We ran HISS on h-MgO (P63/mmc, No. 194) and found that its band gap calculated with HISS is 6.05 eV and its calculated excess of the smallest direct bandgap over the fundamental bandgap at the HISS level is 0.00 eV. In the lab, MgO (Fm-3m) shows a band gap of 8.0 eV (probably optical gap).